Simulation summary

| Formula | Space group | Functional | Result | experimental value |
|---|---|---|---|---|
| Cd(C5H3O2N2)(N3) | P21/c | r2SCAN+D4 | density 2.46 g cm⁻³; decomposition energy ΔEd (compound minus competing phases) 283 meV atom⁻¹ | - |
| Ag1 Ga1 Se1 Te1(110) slab | I212121 | r2SCAN+rVV10 | E_surf 0.4 J/m^2 | - |
| Nb1 Pt6 Y1 | P4/mmm | DFT-r2SCAN | density 17.08 g cm⁻³; decomposition energy ΔEd (compound minus competing phases) 0 meV atom⁻¹; cohesion energy 6.45 eV atom⁻¹; density of states at the Fermi level 0.17 per eV per atom | - |
| Ba1 Ru4 Sb12 | Im-3 | DFT-r2SCAN | calculated energy gap 0.0 eV | band gap 0 eV (filled skutterudite, a metal, no gap) |
| chalcostibite CuSbS2 | - | r2SCAN+rVV10 | density 5.04 g cm⁻³; decomposition energy ΔEd (compound minus competing phases) 2 meV atom⁻¹; cohesion energy 3.60 eV atom⁻¹ | density 4.959 g/cm³ (chalcostibite, natural mineral, specific gravity) |
| Cr3 N1 Rh1 | Pm-3m | DFT-r2SCAN | C* 4; L* colour parameter 80; CIELAB a* 1; b* component in CIE L*a*b* color space 4; minimum plasma energy over polarizations 3.26 eV; ratio of the second-largest to the largest principal plasma energy 0.96 | - |
| Ag1 In5 S8 | R-3m | DFT-HSE06 | calculated direct band gap 0.45 eV | - |
| Al1 Ga1 Te4 Zn1(102) slab | I-4 | DFT-r2SCAN | E_surf 0.4 J/m^2 | - |